DFT-r2SCAN gives tetragonal LuScNi$_4$B$_4$C$_2$(111) surface (P4/mmm) (no spin) a specific surface energy of 1.95 J/m^2.